Calculated properties

an Ni atom dissolved interstitially in amorphous SnO2 (charge +2, mean over cells' lowest sites) was studied in r²SCAN (remark: this method missed its lab check; a learned potential made the glass; charge or spin leaves the guest in some cells), where its distance from Ni to its nearest atom equals 1.88 Å.
an Ni atom dissolved interstitially in amorphous La2Si2O7 (charge +1, mean over cells' lowest sites) was studied in r²SCAN (remark: this method missed its lab check; a learned potential made the glass), where its distance from Ni to its nearest atom equals 1.85 Å.
Within r²SCAN, an extra Ni in BPSG doped at 3 B and 2 P per 14 Si (charge -1, mean over cells' lowest sites) (remark: this method missed its lab check; the glass is a bond-switching model) is found to have a distance from Ni to its nearest atom of 1.85 Å.